Calculated properties

When a C atom (in C12H33HfN4; bonded to 3 H and N; one of 4 alike) of reacted Hf(NEtMe)4 (turned into C12H33HfN4 (with H from the slab, on Ga and O)) on amorphous InGaZnO4 with 6.9 OH per nm² (coverage 0.43 per nm²) is calculated with r²SCAN+rVV10 (remark: one small patch, and a learned potential made the glass; the surface is metastable, as it has a lower form; other products may be lower), the shortest bond length C-H is 1.09 Å, the longest bond length C-H is 1.10 Å, the bond length C-N is 1.45 Å and the height above the adsorbate-free surface's top heavy atom is 2.3 Å.
We ran r²SCAN+rVV10 on a C atom (in C4H13N2Si; bonded to 2 H, N and C; one of 2 alike) of the adsorbed product of the step N-SiH2(NEt2)* + NH2 → N-SiH(NH2)(NEt2)* + H (earlier: SiH2(NEt2)2 binds at N-H and loses NEt2 as HNEt2) on β-Si3N4 (0001) with surface densities of 6.0 nm⁻² for NH2 and 6.0 nm⁻² for NH (adsorbate coverage of 0.67 per nm²) (remark: the product may have lower forms) and found that its shortest bond length C-H is 1.09 Å, its longest bond length C-H is 1.10 Å, its bond length C-N is 1.46 Å, its bond length C-C is 1.53 Å and its height above the adsorbate-free surface's top heavy atom is 2.6 Å.
When a C atom (in C6H18N3Zr; bonded to 3 H and N; one of 6 alike) of the adsorbed product of the step O-H* + Zr(NMe2)4 → O-Zr(NMe2)3* + HNMe2 on hydroxylated wurtzite ZnO(10-10), with 3.0 terminal OH, 3.0 bridging OH and 3.0 H2O per nm² (coverage 0.75 per nm²) is calculated with r²SCAN+rVV10 (remark: the product may have lower forms), the shortest bond length C-H is 1.09 Å, the longest bond length C-H is 1.10 Å, the bond length C-N is 1.45 Å and the height above the adsorbate-free surface's top heavy atom is 2.3 Å.
When a C atom (bonded to 3 H and N) of intact adsorbed HNEtMe on pristine Rh(111) (adsorbate coverage of 1.01 per nm²) is calculated with r²SCAN+rVV10, the shortest bond length C-H is 1.09 Å, the longest bond length C-H is 1.10 Å, the bond length C-N is 1.47 Å and the height above the adsorbate-free surface's top heavy atom is 3.0 Å.
When a C atom (bonded to 3 H and C, and to Ru of the surface) of intact adsorbed Mo(NtBu)2(NMe2)2 on bare Ru(0001) (coverage 0.63 per nm²) is calculated with r²SCAN+rVV10 (remark: partly dissociated, with a bond stretched by over 18%), the shortest bond length C-H is 1.09 Å, the longest bond length C-H is 1.13 Å, the bond length C-C is 1.52 Å, the bond length C-Ru (to the surface) is 2.59 Å and the height above the adsorbate-free surface's top heavy atom is 2.6 Å.
We ran r²SCAN+rVV10 on a C atom (bonded to 3 H and N; one of 2 alike) of intact adsorbed 1,3-dimethylimidazol-2-ylidene on pristine Co(0001) (adsorbate coverage of 1.19 per nm²) and found that its shortest bond length C-H is 1.09 Å, its longest bond length C-H is 1.10 Å, its bond length C-N is 1.44 Å and its height above the adsorbate-free surface's top heavy atom is 2.8 Å.
We ran r²SCAN+rVV10 on a C atom (in C8H24GeO2SbSi2; bonded to 3 H and Si; one of 6 alike) of the adsorbed product of the step O-Ge(OMe)3* + Sb(SiMe3)3 → O-Ge(OMe)2(Sb(SiMe3)2)* + SiMe3(OMe) (earlier: Ge(OMe)4 binds at O-H and loses OMe as MeOH) on OH-terminated α-cristobalite SiO2(101) bearing 4.9 single Si–OH groups per square nanometer (adsorbate coverage of 0.61 per nm²) (remark: the product may have lower forms) and found that its shortest bond length C-H is 1.09 Å, its longest bond length C-H is 1.10 Å, its bond length C-Si is 1.86 Å and its height above the adsorbate-free surface's top heavy atom is 2.4 Å.
When a C atom (bonded to 2 H, O and C) of intact adsorbed EtOH on pristine Pt(111) (adsorbate coverage of 0.94 per nm²) is calculated with r²SCAN+rVV10, the shortest bond length C-H is 1.09 Å, the longest bond length C-H is 1.10 Å, the bond length C-O is 1.46 Å, the bond length C-C is 1.50 Å and the height above the adsorbate-free surface's top heavy atom is 3.1 Å.